Calculated properties

Calculations on GaCoPt<sub>2</sub> (No. 139) with DFT-r2SCAN yield an electronic DOS at the Fermi energy of 0.25 per eV per atom.
With DFT-r2SCAN, we obtain for AuNiSrP (No. 129) an electronic DOS at the Fermi energy of 0.49 per eV per atom.
Calculations on Sc6AsTe3Se2 (C2/m) with DFT-r2SCAN yield an electronic DOS at the Fermi energy of 0.49 per eV per atom.
Calculations on Al<sub>4</sub>Mg<sub>4</sub>La<sub>5</sub> (No. 87) with DFT-r2SCAN yield an electronic DOS at the Fermi energy of 0.70 per eV per atom.
Calculations on AlGa<sub>2</sub>Ti<sub>2</sub> (No. 36) with DFT-r2SCAN yield an electronic DOS at the Fermi energy of 0.55 per eV per atom.
With DFT-r2SCAN, we obtain for Rh3PdGe4 (Pm) an electronic DOS at the Fermi energy of 0.27 per eV per atom.
With r2SCAN+rVV10, we obtain for CoTe<sub>2</sub> (cobalt ditelluride) (No. 186) an electronic DOS at the Fermi energy of 0.44 per eV per atom.
Calculations on Zn<sub>6</sub>PtIr (No. 69) with DFT-r2SCAN yield an electronic DOS at the Fermi energy of 0.31 per eV per atom.
With r2SCAN+rVV10, we obtain for InBaK<sub>2</sub>As<sub>2</sub> (No. 26) an electronic DOS at the Fermi energy of 0.22 per eV per atom.
Calculations on Ni<sub>5</sub>GeB (No. 123) with DFT-r2SCAN yield an electronic DOS at the Fermi energy of 0.72 per eV per atom.
Calculations on MnMo<sub>4</sub>V<sub>5</sub> (No. 123) with DFT-r2SCAN yield an electronic DOS at the Fermi energy of 0.62 per eV per atom.
Calculations on ErMo6Se8 (R-3) with DFT-r2SCAN yield an electronic DOS at the Fermi energy of 0.50 per eV per atom.
Calculations on PtSr<sub>2</sub>Ge<sub>3</sub> (No. 25) with DFT-r2SCAN yield an electronic DOS at the Fermi energy of 0.34 per eV per atom.
Calculations on AuAg<sub>3</sub>Pd<sub>2</sub> (No. 164) with DFT-r2SCAN yield an electronic DOS at the Fermi energy of 0.38 per eV per atom.
With r2SCAN+rVV10, we obtain for InCu<sub>2</sub>GeTe<sub>4</sub> (No. 121) an electronic DOS at the Fermi energy of 0.48 per eV per atom.
Calculations on AlZnPd<sub>2</sub> (No. 225) with DFT-r2SCAN yield an electronic DOS at the Fermi energy of 0.34 per eV per atom.